DFT results

At the PBEsol on HSE06 geometries level, a vacancy–vacancy defect pair (VO–VMg) in MgO (magnesium oxide) (charge -1, spin 1/2, about C4v symmetry, nucleus: O with 6 Mg at 2.09 to 2.14 Å, 2.09 Å from the atom with the most spin, mean of 4 alike) shows a Fermi contact hyperfine coupling a_iso of ¹⁷O of -22.6 MHz, an anisotropic ¹⁷O hyperfine coupling constant b (A∥ = a + 2b) of -3.38 MHz, an electric quadrupole interaction constant eQV_zz/h of O-17 of -0.48 MHz and a Voronoi atomic spin population ρ of 0.025 electrons. According to r²SCAN on HSE06 geometries, an O–O defect pair (O_i–O_i) in HfZrO4 (HZO) in Pc, monoclinic (polar orthorhombic phase, Hf and Zr in alternate (001) planes, charge +1, spin 1/2, about C1 symmetry, nucleus: O with 2 Zr at 2.07 to 2.18 Å and 1 Hf at 2.08 Å, 2.64 Å from the atom with the most spin) (remark: this charge is never the stable one; in a test radical the isotropic part was over 25% off the all-electron value) has a Fermi contact hyperfine coupling a_iso of ¹⁷O of -5.46 MHz and an anisotropic ¹⁷O hyperfine coupling constant b (A∥ = a + 2b) of -4.05 MHz. At the PBEsol on HSE06 geometries level, interstitial N in beta-Ga2O3 in C2/m (charge 0, spin 1/2, about C1 symmetry, nucleus: O with 1 N at 1.32 Å and 1 Ga at 1.90 Å, 1.32 Å from the atom with the most spin) shows a Fermi contact hyperfine coupling a_iso of ¹⁷O of -16.1 MHz, an anisotropic ¹⁷O hyperfine coupling constant b (A∥ = a + 2b) of -45.0 MHz and a Voronoi atomic spin population ρ of 0.258 electrons. At the r²SCAN on HSE06 geometries level, a H–La defect pair (H_i–La_Hf) in monoclinic hafnium oxide (charge +1, spin 1/2, about C1 symmetry, nucleus: O with 2 Hf at 2.05 to 2.10 Å, 1 O at 2.09 Å and 1 La at 2.34 Å, with the most spin) (remark: in a test radical the isotropic part was over 25% off the all-electron value) shows a Fermi contact hyperfine coupling a_iso of ¹⁷O of -78.7 MHz and an anisotropic ¹⁷O hyperfine coupling constant b (A∥ = a + 2b) of -76.1 MHz. At the DD-PBE0 on HSE06 geometries level, a vacancy–Si defect pair (VAl–SiAl) in corundum (alumina) (charge 0, spin 1, about C1 symmetry, nucleus: O with 4 Al at 1.85 to 2.08 Å, 2.3 Å from the atom with the most spin, mean of 2 alike) shows a Fermi contact hyperfine coupling a_iso of ¹⁷O of -17.2 MHz, an anisotropic ¹⁷O hyperfine coupling constant b (A∥ = a + 2b) of -10.6 MHz, an electric quadrupole interaction constant eQV_zz/h of O-17 of 3.28 MHz and a Voronoi atomic spin population ρ of 0.120 electrons. At the PBEsol on HSE06 geometries level, a vacancy–Al defect pair (VO–AlTi) in rutile titanium dioxide in P42/mnm, tetragonal (charge +2, spin 1/2, about C1 symmetry, nucleus: O with 3 Ti at 1.89 to 2.01 Å, 2.8 Å from the atom with the most spin, mean of 2 alike) shows a Fermi contact hyperfine coupling a_iso of ¹⁷O of -2.84 MHz, an anisotropic ¹⁷O hyperfine coupling constant b (A∥ = a + 2b) of -4.45 MHz, an electric quadrupole interaction constant eQV_zz/h of O-17 of 0.98 MHz and a Voronoi atomic spin population ρ of 0.027 electrons. According to HSE06, an As–As defect pair (AsSi–AsSi) in α-quartz silica in P3221, trigonal (charge +1, spin 1/2, about C1 symmetry, nucleus: O with 1 Si at 1.64 Å and 1 As at 1.72 Å, 1.72 Å from the atom with the most spin) (remark: this charge is never the stable one) has a Fermi contact hyperfine coupling a_iso of ¹⁷O of -79.9 MHz, an anisotropic ¹⁷O hyperfine coupling constant b (A∥ = a + 2b) of -8.31 MHz, an electric quadrupole interaction constant eQV_zz/h of O-17 of -8.23 MHz, an electric field gradient asymmetry parameter of 0.25, a Voronoi atomic spin population ρ of 0.049 electrons and a l = 0 projected spin population in the atom's PAW sphere of 0.009 electrons. According to HSE06, a vacancy–vacancy defect pair (VSr–VO) in tetragonal strontium titanate in I4/mcm, tetragonal (charge +1, spin 1/2, on the O site with 4 Sr and 2 Ti at a mean 2.49 Å, about C1 symmetry, nucleus: O with 2 Ti at 1.95 to 1.98 Å and 2 Sr at 2.60 to 2.67 Å, 2.89 Å from the atom with the most spin, mean of 2 alike) (remark: this charge is never the stable one; some of the distortion may be the host's own) has a Fermi contact hyperfine coupling a_iso of ¹⁷O of -4.70 MHz, an anisotropic ¹⁷O hyperfine coupling constant b (A∥ = a + 2b) of -4.14 MHz, an electric quadrupole interaction constant eQV_zz/h of O-17 of -1.40 MHz, an electric field gradient asymmetry parameter of 0.61, a Voronoi atomic spin population ρ of 0.023 electrons and a l = 0 projected spin population in the atom's PAW sphere of 0.001 electrons. At the PBEsol on HSE06 geometries level, a vacancy–N defect pair (VZn–NO) in ZnO (zinc oxide) (charge 0, spin 1/2, about C1 symmetry, nucleus: O with 4 Zn at 1.92 to 1.99 Å, 2.79 Å from the atom with the most spin) (remark: this charge is never the stable one) shows a Fermi contact hyperfine coupling a_iso of ¹⁷O of -0.65 MHz, an anisotropic ¹⁷O hyperfine coupling constant b (A∥ = a + 2b) of -3.35 MHz, an electric quadrupole interaction constant eQV_zz/h of O-17 of -0.91 MHz and a Voronoi atomic spin population ρ of 0.018 electrons. At the DD-PBE0 on HSE06 geometries level, a N–Al defect pair (NO–AlZn) in InGaZnO4 (IGZO) in P2/m, monoclinic (Ga and Zn ordered in rows, charge +1, spin 1/2, on the O site with 2 Ga and 2 Zn at a mean 2.03 Å, about Cs symmetry, nucleus: O with 1 Al at 1.84 Å and 3 In at 2.22 to 2.23 Å, 2.7 Å from the atom with the most spin) shows a Fermi contact hyperfine coupling a_iso of ¹⁷O of -10.2 MHz, an anisotropic ¹⁷O hyperfine coupling constant b (A∥ = a + 2b) of -6.18 MHz, an electric quadrupole interaction constant eQV_zz/h of O-17 of 0.22 MHz and a Voronoi atomic spin population ρ of 0.034 electrons. According to PBEsol on HSE06 geometries, Cu on Zr's site in monoclinic ZrO2 in P21/c (charge -2, spin 1/2, about C1 symmetry, nucleus: O with 4 Zr at 2.14 to 2.26 Å, 4.41 Å from the atom with the most spin) has a Fermi contact hyperfine coupling a_iso of ¹⁷O of -2.60 MHz, an anisotropic ¹⁷O hyperfine coupling constant b (A∥ = a + 2b) of -1.55 MHz, an electric quadrupole interaction constant eQV_zz/h of O-17 of -0.86 MHz and a Voronoi atomic spin population ρ of 0.009 electrons. According to DD-PBE0 on HSE06 geometries, N on the O site (NO) in rutile germanium dioxide in P42/mnm, tetragonal (charge 0, spin 1/2, about C2v symmetry, nucleus: O with 3 Ge at 1.86 to 1.91 Å, 2.89 Å from the atom with the most spin, mean of 2 alike) has a Fermi contact hyperfine coupling a_iso of ¹⁷O of 2.62 MHz, an anisotropic ¹⁷O hyperfine coupling constant b (A∥ = a + 2b) of 0.25 MHz, an electric quadrupole interaction constant eQV_zz/h of O-17 of 7.84 MHz and a Voronoi atomic spin population ρ of -0.004 electrons. At the HSE06 level, a F–F defect pair (F_i–F_O) in bixbyite indium oxide in Ia-3, cubic (charge +1, spin 1/2, about C1 symmetry, nucleus: O with 4 In at 2.21 to 2.26 Å and 1 O at 2.46 Å, 2.46 Å from the atom with the most spin) shows a Fermi contact hyperfine coupling a_iso of ¹⁷O of -30.5 MHz, an anisotropic ¹⁷O hyperfine coupling constant b (A∥ = a + 2b) of -61.0 MHz, an electric quadrupole interaction constant eQV_zz/h of O-17 of -7.26 MHz, an electric field gradient asymmetry parameter of 0.24, a Voronoi atomic spin population ρ of 0.373 electrons and a l = 0 projected spin population in the atom's PAW sphere of 0.007 electrons.